DFT results

With HSE06, we obtain for Ir3PtAl4 (P4/mmm) a density of states within about 0.4 eV of the Fermi energy of 0.130 states/eV per atom.
With LDA, we obtain for a sheet of SnPO3F (P21/c) (1 layer) an EA of 3.18 eV.
Calculations on Ag2SiSTe2 (Cmc21) with MS-B86bl yield a V/N of 27.0 Å³/atom.
Calculations on a Sb-for-Ge substitution (SbGe) in hafnium germanate (HfGeO₄) (P4̄2₁m, tetragonal) (site fraction 1/4) with WC yield a calculated largest gap near E_F of 1.585 eV and a calculated E_gap (HOMO-LUMO) of 0.000 eV.
Calculations on the (010) surface of TaW2Mo4 (Cm) (6.3 Å film) with PBEsol yield a calculated E_g of 0.00 eV.
Calculations on the neutral Nb vacancy (VNb) (next to 4 C and 2 N) in Nb₂Ti₃CN₄ (I4mm, tetragonal) (supercell size: 50 atoms, reference: pure elements) with PET-OMat-S (machine-learned potential) yield a formation energy of 2.70 eV.
Calculations on the (1 0 0) surface of BiTeS₂O (P4/nmm, tetragonal) (11.8 Å thick) with PBEsol yield a vacuum work function of 4.75 eV.
With PBEsol, we obtain for Ag₃SiTe₄ (I4̄2m, tetragonal) a compression modulus of 52 GPa.